Simulation summary

| formula | symmetry | theory | remark | result |
|---|---|---|---|---|
| Y₄PdZn₂Al | R3̄m | PET-OMat-S (machine-learned potential) | - | VRH shear modulus G 28.79 GPa; aggregate Young's modulus Y (VRH) 75.52 GPa; elastic modulus C11 110.8 GPa; elastic modulus C12 51.17 GPa; elastic modulus C13 38.20 GPa; elastic modulus C33 124.8 GPa |
| Fe2Rh3Cu | P-3m1 | MACE-MPA-0 (machine-learned potential) | - | VRH shear modulus G 63.04 GPa; aggregate Young's modulus Y (VRH) 170.5 GPa; elastic modulus C11 313.5 GPa; elastic modulus C12 146.5 GPa; elastic modulus C13 115.8 GPa; elastic modulus C33 347.9 GPa |
| MgPb3S4 | R-3m | DFT (PBEsol) | - | VRH shear modulus G 31.86 GPa; aggregate Young's modulus Y (VRH) 81.91 GPa; elastic modulus C11 97.91 GPa; elastic modulus C12 41.30 GPa; elastic modulus C13 49.00 GPa |
| Nb2VC2 | P4/mbm | PET-MAD-S 1.6 (machine-learned potential) | - | VRH shear modulus G 130.3 GPa; aggregate Young's modulus Y (VRH) 331.0 GPa; elastic modulus C11 429.1 GPa; elastic modulus C12 167.3 GPa; elastic modulus C13 126.8 GPa; elastic modulus C33 455.8 GPa |
| ordered FeIn₀.₅Ga₁.₅Se₄ | C2 | PET-OMat-S (machine-learned potential) | - | VRH shear modulus G 19.36 GPa; aggregate Young's modulus Y (VRH) 48.76 GPa; ω_max(Γ) of the simulation cell 243.3 1/cm; mixing energy relative to FeIn₂Se₄ and FeGa₂Se₄ in the I4̄2m structure 3.876 meV per atom; polycrystalline Poisson's ratio ν (Hill average) 0.259; vL (polycrystal) 3.481 km s⁻¹ |
| Pt₂Ag₇ | P6̄2m | EAM (force field) | - | VRH shear modulus G 36.17 GPa; aggregate Young's modulus Y (VRH) 98.74 GPa; elastic modulus C11 176.0 GPa; elastic modulus C12 95.65 GPa; elastic modulus C13 82.09 GPa; elastic modulus C33 228.0 GPa |
| CsSbF₄ | C2 | DFT (PBEsol) | - | VRH shear modulus G 4.95 GPa; aggregate Young's modulus Y (VRH) 13.40 GPa; polycrystalline Poisson's ratio ν (Hill average) 0.354; vL (polycrystal) 2.281 km s⁻¹; polycrystalline shear wave velocity 1.085 km s⁻¹ |
| PtTeCl₂ | P1̄ | r2SCAN+rVV10 | - | VRH shear modulus G 14.76 GPa; aggregate Young's modulus Y (VRH) 37.78 GPa; polycrystalline Poisson's ratio ν (Hill average) 0.280 |
| ordered Cs₀.₅Rb₀.₅Ag₃Te₀.₅S₁.₅ | Cm | HSE06 hybrid DFT | - | VRH shear modulus G 4.68 GPa; aggregate Young's modulus Y (VRH) 12.08 GPa; mixing energy relative to CsRbAg₆Te₄ and CsRbAg₆S₄ in the C2/m structure 1.238 meV per atom; polycrystalline Poisson's ratio ν (Hill average) 0.289; vL (polycrystal) 1.898 km s⁻¹; polycrystalline shear wave velocity 1.034 km s⁻¹ |
| Ti₄Co₅Ir₃ | Pm | MACE-MPA-0 (machine-learned potential) | doubtful: it relaxed to a cell whose proportions differ from the given one's by over 8% | VRH shear modulus G 64.82 GPa; aggregate Young's modulus Y (VRH) 175.9 GPa; ω_max(Γ) of the simulation cell 259.9 1/cm; mixing energy relative to TiIr₂ and TiCo₂ in the Pnma structure -0.395 meV per atom; polycrystalline Poisson's ratio ν (Hill average) 0.357; vL (polycrystal) 5.113 km s⁻¹ |
| ordered In₀.₈Ga₀.₂P₀.₈Sb₀.₂ | Imm2 | r2SCAN meta-GGA | - | VRH shear modulus G 32.98 GPa; aggregate Young's modulus Y (VRH) 84.54 GPa; polycrystalline Poisson's ratio ν (Hill average) 0.282; empirical Vickers hardness estimate 4.980 GPa; vL (polycrystal) 4.708 km s⁻¹ |
| Ti2Ni2AlBi | I-42d | MACE-MPA-0 (machine-learned potential) | - | VRH shear modulus G 50.89 GPa; aggregate Young's modulus Y (VRH) 132.0 GPa; elastic modulus C11 175.9 GPa; elastic modulus C12 80.85 GPa; elastic modulus C13 71.48 GPa; elastic modulus C33 175.2 GPa |
| TiW₂Al₉ | Fmmm | EAM (force field) | - | VRH shear modulus G 27.19 GPa; aggregate Young's modulus Y (VRH) 74.68 GPa; ω_max(Γ) of the simulation cell 296.1 1/cm; mixing energy relative to TiAl₃ and WAl₃ in the I4/mmm structure -17.22 meV per atom; polycrystalline Poisson's ratio ν (Hill average) 0.373; vL (polycrystal) 4.974 km s⁻¹ |
| Hf₄CoZn | P4/mmm | SevenNet-0 (machine-learned potential) | - | VRH shear modulus G 10.74 GPa; aggregate Young's modulus Y (VRH) 31.26 GPa; elastic modulus C11 127.3 GPa; elastic modulus C12 119.3 GPa; elastic modulus C13 105.2 GPa; elastic modulus C33 127.8 GPa |
| Al₂WO₆ | P3̄1m | PET-OMAD-S (machine-learned potential) | - | VRH shear modulus G 167.1 GPa; aggregate Young's modulus Y (VRH) 410.0 GPa; elastic modulus C11 445.9 GPa; elastic modulus C12 141.3 GPa; elastic modulus C13 165.7 GPa; elastic modulus C33 413.5 GPa |
| MnPtS₄ | P2/m | rev-vdW-DF2 | doubtful: it relaxed to a cell whose proportions differ from the given one's by over 8% | VRH shear modulus G 29.61 GPa; aggregate Young's modulus Y (VRH) 73.04 GPa; ω_max(Γ) of the simulation cell 331.2 1/cm; maximum atom-resolved spin moment 2.773 Bohr magnetons; polycrystalline Poisson's ratio ν (Hill average) 0.234 |